Cs6OPo2 [P-3m1] was studied in MS-B86bl, where its conduction-band effective mass equals 0.28 m_e.

Within LDA, CaSrPCl [P3m1] is found to have a conduction-band effective mass of 0.68 m_e.